Calculated properties

compound & symmetry & case & experiment & method & remark & result \\
\hline
C1 Ge1 Si6 & Cm & - & - & DFT-PBEsol & - & wavenumber of the lowest-lying optical phonon at the Brillouin zone centre (negative if imaginary) 87.95 cm^-1 \\
wurtzite CdSe & - & +2.25% shear strain between [1-100] and [0001] & unstrained CdSe (P63mc): thermal conductivity 0.063 W/(cm K) (300 K); unstrained CdSe (hexagonal, P63mc): thermal conductivity 6.9 W/(m K) (single crystal, along c) & DFT-PBEsol & - & wavenumber of the lowest-lying optical phonon at the Brillouin zone centre (negative if imaginary) 32.97 cm^-1; κ_l,avg (300 K) 7.152 W/(m·K); c-axis lattice thermal conductivity at 300 K 7.503 W/(m·K); lattice thermal conductivity (κ_xx + κ_yy + κ_zz)/3 at 300 K with one isotope per element 7.333 W/(m·K) \\
LiHfRhPb & F-43m & - & - & DFT-PBEsol & - & wavenumber of the lowest-lying optical phonon at the Brillouin zone centre (negative if imaginary) 130.8 cm^-1; mean clamped-ion dielectric constant 19.11; κ_l,avg (300 K) 7.948 W/(m·K); lattice thermal conductivity (κ_xx + κ_yy + κ_zz)/3 at 300 K with one isotope per element 8.022 W/(m·K); long-wavelength refractive index n_∞ averaged over polarisation directions 4.372; optical birefringence (extraordinary minus ordinary) 0.000 \\
Sr4Te3 & R-3m & at 1 GPa & - & DFT-PBEsol & - & wavenumber of the lowest-lying optical phonon at the Brillouin zone centre (negative if imaginary) 40.64 cm^-1 \\
Cd5 S4 Se1 & R3m & - & - & DFT (r2SCAN) & - & wavenumber of the lowest-lying optical phonon at the Brillouin zone centre (negative if imaginary) 26.37 cm^-1 \\
Li4 S1 Se3 Sn2 Te2 & P1 & - & - & MACE-MPA-0+D3(BJ) (machine-learned potential) & - & wavenumber of the lowest-lying optical phonon at the Brillouin zone centre (negative if imaginary) 31.87 cm^-1 \\
TiCu2Al & Fm-3m & -0.8% biaxial strain in the (001) plane & - & HISS & - & wavenumber of the lowest-lying optical phonon at the Brillouin zone centre (negative if imaginary) 151.2 cm^-1 \\
Ba2LaBiO6 & R-3 & - & - & DFT (r2SCAN) & - & wavenumber of the lowest-lying optical phonon at the Brillouin zone centre (negative if imaginary) 31.49 cm^-1; mean clamped-ion dielectric constant 4.444; long-wavelength refractive index n_∞ averaged over polarisation directions 2.108; optical birefringence (extraordinary minus ordinary) -0.034 \\
Ag2 La1 Pd1 & R3m & - & - & DFT-PBEsol & - & wavenumber of the lowest-lying optical phonon at the Brillouin zone centre (negative if imaginary) 53.88 cm^-1 \\
Ge4 S2 Sn1 Te3 & Cm & - & - & SevenNet-0 (machine-learned potential) & doubtful: it relaxed to a cell whose proportions differ from the given one's by over 8% & wavenumber of the lowest-lying optical phonon at the Brillouin zone centre (negative if imaginary) 36.21 cm^-1 \\
Nb2 Ni1 Ru1 & P4/mmm & on the lattice of W2RuNi & - & BEEF-vdW & - & wavenumber of the lowest-lying optical phonon at the Brillouin zone centre (negative if imaginary) 127.4 cm^-1 \\
As2 Ba1 Ge1 O8 & C2/m & +0.5% biaxial strain in the (001) plane & - & SevenNet-l3i5+D3(BJ) (machine-learned potential) & - & wavenumber of the lowest-lying optical phonon at the Brillouin zone centre (negative if imaginary) 59.12 cm^-1 \\
Al2 Ir3 Zr2 & R3̄m & on the lattice of Zr2Ir3In2 & - & PET-OMat-S (machine-learned potential) & - & wavenumber of the lowest-lying optical phonon at the Brillouin zone centre (negative if imaginary) 68.26 cm^-1 \\
Cd1 Cs1 P1 & P6₃/mmc & - & - & PET-OMat-S (machine-learned potential) & - & wavenumber of the lowest-lying optical phonon at the Brillouin zone centre (negative if imaginary) 39.43 cm^-1 \\
H4 Na1 Po4 Rb3 & Imm2 & - & - & PET-MAD-S 1.6 (machine-learned potential) & - & wavenumber of the lowest-lying optical phonon at the Brillouin zone centre (negative if imaginary) -159.4 cm^-1 \\
TiF & R-3m & +1% biaxial strain in the (0001) plane & - & rVV10 & - & wavenumber of the lowest-lying optical phonon at the Brillouin zone centre (negative if imaginary) 141.2 cm^-1 \\
L21 MnFe2Ga & Fm-3m & - & - & HSEsol & not the ground state; doubtful & wavenumber of the lowest-lying optical phonon at the Brillouin zone centre (negative if imaginary) -98.40 cm^-1 \\
Au1 Ti2 V1 & P4₂/mmc & - & - & HISS & - & wavenumber of the lowest-lying optical phonon at the Brillouin zone centre (negative if imaginary) -191.9 cm^-1 \\
BSbO4 & F-43m & - & - & MACE-MPA-0 (machine-learned potential) & - & wavenumber of the lowest-lying optical phonon at the Brillouin zone centre (negative if imaginary) -221.2 cm^-1 \\
rhombohedral S & - & at 1 GPa & - & rVV10 & - & wavenumber of the lowest-lying optical phonon at the Brillouin zone centre (negative if imaginary) 108.7 cm^-1 \\
Ge2 O8 Si1 Sn1 & Imm2 & - & - & DFT (r2SCAN) & - & wavenumber of the lowest-lying optical phonon at the Brillouin zone centre (negative if imaginary) 137.7 cm^-1; κ_l,avg (300 K) 19.26 W/(m·K); lattice thermal conductivity (κ_xx + κ_yy + κ_zz)/3 at 300 K with one isotope per element 19.91 W/(m·K) \\
Mo1 Ta1 W4 & Cmmm & - & - & DFT-PBEsol & - & wavenumber of the lowest-lying optical phonon at the Brillouin zone centre (negative if imaginary) 148.5 cm^-1; λ 0.217; electronic mean free path ℓ at 300 K 21.52 nm \\
Ga1 Hf1 Rh1 Ru1 & F4̄3m & - & - & HSEsol & - & wavenumber of the lowest-lying optical phonon at the Brillouin zone centre (negative if imaginary) 182.8 cm^-1 \\
Br1 Cd4 I1 N2 & R3̄m & - & - & PET-MAD-S 1.6 (machine-learned potential) & - & wavenumber of the lowest-lying optical phonon at the Brillouin zone centre (negative if imaginary) -36.71 cm^-1 \\
As2 Ge2 Te5 & P3̄m1 & -1.6% biaxial strain in the (10-10) plane & - & rVV10 & - & wavenumber of the lowest-lying optical phonon at the Brillouin zone centre (negative if imaginary) -84.06 cm^-1 \\
Ba2BN2I & R-3m & - & - & PET-OMAD-S (machine-learned potential) & - & wavenumber of the lowest-lying optical phonon at the Brillouin zone centre (negative if imaginary) 27.76 cm^-1 \\
Se2 V1 & R3̄m & on the lattice of TaSe2 & - & r2SCAN+D3(BJ) & - & wavenumber of the lowest-lying optical phonon at the Brillouin zone centre (negative if imaginary) 108.3 cm^-1 \\
Ag5 Sn1 & P6̄2m & +2% biaxial strain in the (0001) plane & - & hybrid DFT (HSE06) & - & wavenumber of the lowest-lying optical phonon at the Brillouin zone centre (negative if imaginary) 66.40 cm^-1 \\
Ge3 Pt1 Sr1 & I4mm & - & - & DFT (r2SCAN) & - & wavenumber of the lowest-lying optical phonon at the Brillouin zone centre (negative if imaginary) 92.74 cm^-1 \\
CaCrO4 & I41/amd & - & - & DFT-PBEsol & - & wavenumber of the lowest-lying optical phonon at the Brillouin zone centre (negative if imaginary) 63.53 cm^-1; κ_l,avg (300 K) 4.767 W/(m·K); lattice thermal conductivity perpendicular to the c axis at 300 K 4.254 W/(m·K); c-axis lattice thermal conductivity at 300 K 5.794 W/(m·K); lattice thermal conductivity (κ_xx + κ_yy + κ_zz)/3 at 300 K with one isotope per element 4.781 W/(m·K) \\
TaIrCoAl & P4mm & - & - & DFT-PBEsol & - & wavenumber of the lowest-lying optical phonon at the Brillouin zone centre (negative if imaginary) 122.5 cm^-1; 300 K lattice-scattering resistivity in the basal plane 18.58 μΩ cm; phonon-limited electrical resistivity ρ_c at 300 K 12.24 μΩ cm; λ 0.517; electronic mean free path ℓ at 300 K 8.331 nm \\
Co2 Ge2 Zr1 & I4/mmm & +1.6% biaxial strain in the (110) plane & - & DFT-PBEsol & - & wavenumber of the lowest-lying optical phonon at the Brillouin zone centre (negative if imaginary) 134.2 cm^-1 \\